At the r2SCAN+DMFT at 600 K with a fixed double counting level, Fe2AlC (R-3m, No. 166) (double counting: fixed, bands: r2scan, kelvin: 600) shows a magnetic ions' share of the states at the poorer edge of the gap by DMFT, taken as 0 if there is no gap or a wide band sets it of 0.00 %.
According to r2SCAN+U, chromium antimonate (CrSbO4) (Pna21, No. 33) has a density of 6.18 g/cm³ and an energy above competing phases of 32 meV/atom.
At the DFT (r2SCAN) level, ZrTi2C (P63/mmc) shows a volume of 15.7 Å³/atom.
At the DFT (r2SCAN) level, PtAgC (P-3, No. 147) shows a density of 12.32 g/cm³, an energy above competing phases of 49 meV/atom, a cohesive energy of 5.39 eV/atom and a states at Fermi level of 0.32 per eV per atom.